Computed values

magnesium oxide, Zn atom occupying a Mg lattice site (ZnMg), total magnetization (μB): 1 for q = +1, 0 for q = 0
functional: HISS
remark: this method missed its lab check
(1+/0) CTL above the VBM: 0.31 eV
(1+/0) CTL below the CBM: 7.50 eV

m-zirconia, Ag atom occupying a Zr lattice site (AgZr), total magnetic moment 1 μB for q = +2 and 0 μB for q = +1, metastable configuration at q = +1
functional: r²SCAN
remark: the same atoms are lower as another defect; one charge would lose its carrier to a band; the host itself traps this carrier about as well; this method missed its lab check
(2+/1+) CTL above the VBM: -0.25 eV
(2+/1+) CTL below the CBM: 4.41 eV

monoclinic hafnium oxide, N–Ta complex (NO–TaHf), most favourable atomic arrangement for each defect charge
functional: r²SCAN
remark: the pair may not be bound; its two charges lie on unlike sites or axes; not checked against measurements
(3+/0) CTL above the VBM: 0.62 eV
dε(+3/0)/dP, referenced to the VBM: -4 meV/GPa
∂(E_CBM − ε(+3/0))/∂P: 9 meV/GPa

In on Se's site in free-standing monolayer 1T-PtSe2
functional: r2SCAN+rVV10 with spin–orbit coupling
remark: an unsure charge correction; such values missed their lab check
(1-/2-) CTL above the VBM: 2.04 eV
(1-/2-) CTL below the CBM: -0.64 eV
CTL (-1/-2) w.r.t. vacuum: -3.71 eV

intralayer Mo interstitial in free-standing monolayer 2H-WS2
functional: HSE06
remark: the same atoms are lower as another defect; a charge is only barely stable; such values missed their lab check
(0/1-) CTL above the VBM: 2.33 eV
(0/1-) CTL below the CBM: 0.03 eV
CTL (0/-1) w.r.t. vacuum: -3.79 eV

MgZn3Se4 in #215, P atom occupying a Mg lattice site (PMg), alloy with an ordered atomic arrangement
functional: HSE06
remark: the host's gap may be too narrow
(1+/0) CTL above the VBM: 1.76 eV
(1+/0) CTL below the CBM: 0.88 eV
(0/1-) CTL above the VBM: 2.15 eV
(0/1-) CTL below the CBM: 0.49 eV

indium nitride, Pt atom occupying an In lattice site (PtIn)
functional: HSE06
remark: an unsure finite-size correction; spin-orbit coupling matters here, and is left out; less sure for a partly filled d or f shell; a charge may not be stable; a lower state may be missing; this method missed its lab check
(3+/2+) CTL above the VBM: 0.21 eV
(3+/2+) CTL below the CBM: 0.47 eV

rhombohedral lanthanum aluminate in #167, missing La atom (VLa), total magnetization (μB): 4 for q = +1, 3 for q = 0
functional: HSE06
remark: the spin is unsure
(1+/0) CTL above the VBM: 0.26 eV
(1+/0) CTL below the CBM: 5.21 eV

In4AsP3 in #215, Pd interstitial defect (Pd_i), alloy with an ordered atomic arrangement
functional: r2SCAN+rVV10 with HSE06 band edges
remark: a lower state may be missing; less sure for a partly filled d or f shell
(1+/0) CTL above the VBM: 0.21 eV
(1+/0) CTL below the CBM: 0.94 eV

BiSbTe3 in #10, Ti interstitial defect (Ti_i), alloy with an ordered atomic arrangement
functional: r2SCAN+rVV10 with HSE06 band edges
remark: an unsure finite-size correction; a lower state may be missing; spin-orbit coupling matters here, and is left out; less sure for a partly filled d or f shell; this method missed its lab check
(3+/2+) CTL above the VBM: 0.30 eV
(3+/2+) CTL below the CBM: 0.30 eV
(2+/0) CTL above the VBM: 0.59 eV
(2+/0) CTL below the CBM: 0.01 eV

cubic strontium titanate, Mo interstitial defect (Mo_i)
functional: HSE06
remark: a lower state may be missing; less sure for a partly filled d or f shell; the host's gap is unsure; this method missed its lab check
(5+/4+) CTL above the VBM: 1.86 eV
(5+/4+) CTL below the CBM: 1.47 eV
(4+/2+) CTL below the CBM: 0.58 eV

4H-silicon carbide in #186, Ga–Sc complex (GaSi–ScSi), most favourable atomic arrangement for each defect charge
functional: HSE06
remark: the pair may not be bound; its two charges lie on unlike sites or axes; not checked against measurements
(1-/2-) CTL above the VBM: 1.24 eV
dε(-1/-2)/dP, referenced to the VBM: 7 meV/GPa
∂(E_CBM − ε(-1/-2))/∂P: -5 meV/GPa